HSE06-D3(BJ) on r2SCAN+rVV10 geometries gives a bilayer of WSiGeN4 (N-Ge-N-W-N-Si-N from the bottom) on WSiGeN4 (N-Si-N-W-N-Ge-N from the bottom) sliding from AbBcBbA BcCaCcB to AbBcBbA CaAbAaC stacking (stacking order: bottom → top, anions: uppercase) (remark: not checked against measurements) a shift in the vacuum electrostatic potential step, Δ(V_above − V_below) of -184.1 mV and a 2D switchable OOP polarization (half the absolute change in dipole moment per area) of 0.815 pC/m.

HSE06-D3(BJ) on r2SCAN+rVV10 geometries gives R-type (parallel) bilayer GaSe sliding from the AbbA BccB state to the AbbA CaaC state (1 GPa pressure applied perpendicular to the layers, first letter is the lowest site, anion sites in capitals) (remark: not checked against measurements) a shift in the vacuum electrostatic potential step, Δ(V_above − V_below) of 46.4 mV and a 2D switchable OOP polarization (half the absolute change in dipole moment per area) of 0.205 pC/m.